Computed values

Al adatom on Al/Mo-terminated A15 Mo3Al(211), most stable bulk-truncated termination / RPBE (remark: the same calculation in r2SCAN missed its lab check on pure metals' adatoms; this ideal face wouldn't be stable in equilibrium) / barrier height for migration along the [011̄] direction 1.33 eV / hopping barrier across [011̄] 1.11 eV / ΔE_mig (⊥ [011̄], relative to lowest metastable state on path) 0.90 eV
TaN (space group No. 187), Ti diffusing by the vacancy mechanism, substitutional on the Ta site, paired with V_Ta / PBEsol on r²SCAN geometries (remark: not checked against measurements; a lower path may be missing; activation energies built on it missed their lab check) / E_m in the (001) plane 3.63 eV / highest saddle-point energy for solute jumps, relative to the most stable solute–vacancy pair 2.78 eV
adsorbed Si atom on the Si termination of C54 TiSi₂(111), ideal cut, with a the shortest axis and c the longest / PBEsol (remark: the same calculation in r2SCAN missed its lab check on pure metals' adatoms; another, rearranged cut of this plane is lower; the path runs obliquely to this direction) / barrier height for migration along the [1̄10] direction 0.53 eV / diffusion activation energy parallel to [1̄10], including the defect formation energy, for the stoichiometric crystal at 300 °C 0.91 eV / diffusion barrier along [1̄10] measured from the lowest-energy metastable state on the pathway 0.44 eV / hopping barrier across [1̄10] 0.53 eV / activation energy for diffusion perpendicular to [1̄10] (formation + migration), stoichiometric crystal at 300 °C 0.91 eV / ΔE_mig (⊥ [1̄10], relative to lowest metastable state on path) 0.44 eV
beta-Si₃N₄, Mg interstitial migration, path: the lowest for long-range travel along one line, charge +2 / PBEsol (remark: not checked against measurements) / activation barrier for hopping 0.09 eV / pressure derivative of the migration barrier, dE_m/dP 0.1 Å^3 / strain derivative of the migration barrier for biaxial strain in the (001) plane (tensile positive) -11 meV/% / strain sensitivity of the diffusion (migration) barrier, ∂E_m/∂ε, uniaxial stress along [100], tension positive -3 meV/%
atomic Ru adsorbed on the Al-terminated (100) facet of RuAl (structure type CsCl), most stable bulk-truncated termination / r2SCAN (remark: this method missed its lab check on pure metals' adatoms; uses lower magnetic states in which it wasn't relaxed) / saddle-point energy for migration relative to the initial site 1.39 eV / ΔE_f + ΔE_m for diffusive transport, stoichiometric crystal at 300 °C 3.23 eV
diffusion of the Si self-interstitial along the coincidence interface of Si-terminated NiSi2(111) with Si-terminated 3C-SiC(111), 9:13 supercell match, relative rotation 13.9°, with the strain (2.9% and 2.9%) applied to SiC / RPBE (remark: the same calculation in r2SCAN missed its lab check; an idealized interface; a path might leave an antisite behind) / migration activation energy E_a,m parallel to [1̄01] 1.61 eV / migration activation energy E_a,m parallel to [12̄1] 1.61 eV
TaC (space group No. 225), Ge interstitial migration / r2SCAN (remark: not checked against measurements) / barrier to long-range 3D migration 3.45 eV / dissolution energy of Ge at the rate-limiting saddle point (reference: bulk germanium) 12.69 eV / E_int − E_min, with E_int for the true interstitial and E_min for the lowest-energy form, on a host site 1.22 eV / interstitial migration energy E_m along a path that never takes a substitutional site 2.23 eV
the Si adatom on Si-terminated C40 VSi2(10-11), top atoms shifted to the lowest form found in the cut's own cell / RPBE (remark: the same calculation in r2SCAN missed its lab check on pure metals' adatoms; uses lower magnetic states in which it wasn't relaxed; this form of the face wouldn't be stable in equilibrium) / barrier height for migration along the [010] direction 0.57 eV
hexagonal La₂O₃, Na interstitial migration, path: the lowest for long-range travel within one plane, charge +1 / HSE06 (remark: not checked against measurements) / activation barrier for hopping 1.53 eV / pressure derivative of the migration barrier, dE_m/dP 16.2 Å^3 / strain derivative of the migration barrier for biaxial strain in the (001) plane (tensile positive) 96 meV/% / smallest signed change in migration barrier per unit tensile strain over all orientations, uniaxial stress along [100] -17 meV/% / max. dE_m/dε over orientations (uniaxial stress ∥ [100], tensile ε > 0) 33 meV/%
surface V_Pd on Pd₂Si(101̄0) (Fe₂P prototype, Pd/Si termination), most stable bulk-truncated termination / r2SCAN (remark: this method missed its lab check on pure metals' adatoms; the crystal distorts easily, so it may depend on the cell) / barrier height for migration along the [001] direction 0.58 eV / diffusion activation energy parallel to [001], including the defect formation energy, for the stoichiometric crystal at 300 °C 0.88 eV
surface monovacancy on (321)-oriented bcc Mo, larger simulation cell, 144 sites, ideal bulk termination / RPBE (remark: the same calculation in r2SCAN missed its lab check on pure metals' adatoms; a lower path may exist) / hopping barrier across [1̄11] 2.41 eV
Ti5Si3 (space group P63/mcm), Na migration by the vacancy mechanism, on Ti's site, paired with a vacancy of Ti / PBEsol on r²SCAN geometries (remark: not checked against measurements; activation energies built on it missed their lab check) / energy barrier for migration parallel to [001] 2.76 eV / E_m (3D), upper bound 3.34 eV / highest saddle-point energy for solute jumps, relative to the most stable solute–vacancy pair 1.16 eV